Calculated properties

r²SCAN+SOC run on trigonal Sc5 Te3 (P-31m), substitutional Lu on the Sc site (Lu_Sc) (5-fold site), 1/30 substitution finished: density of states within about 0.4 eV of the Fermi level = 0.801 states/eV per atom
HSE06 run on orthorhombic Ge4 Mo1 Ti1 (F222), (110) slab, 6.4 Å thin film finished: calculated band gap = 0.00 eV